Na5Zr2F13 [C2/m] by r²SCAN → total (electronic + ionic) dielectric constant 6.6
olivine iron phosphate [Pnma] by r2SCAN+U and HSE06 → total (electronic + ionic) dielectric constant 9.9
NaCrSi2O6 [C2/c] by HSE06 → electronic contribution to the dielectric constant 3.08, refr. index 1.75, n_max − n_min 0.015, sub-bandgap reflectance 0.075, αe 10.3 Å³ per formula unit [measured: refractive index = 1.756 (ureyite, at 589 nm, middle principal value)]
Sb2TeSe2 [R-3m], holes by r2SCAN + SOC (remark: The undoped crystal's own electrons and holes change the coefficient by 10 μV/K or more up to 10¹⁹ per cm³ at 600 K and up to 10¹⁹ at 900 K, and the second set's often at heavier doping and lower temperature too. Those values hang on the gap, and on giving electrons and holes the same relaxation time. r2SCAN usually makes a gap too narrow. HSE06 gives these bands a gap of 0.50 eV) → highest power factor normalised by the relaxation time at room temperature 26 ×10¹⁰ W/(m K² s), highest power factor normalised by the relaxation time at 600 K 51 ×10¹⁰ W/(m K² s), highest power factor normalised by the relaxation time at 900 K 76 ×10¹⁰ W/(m K² s)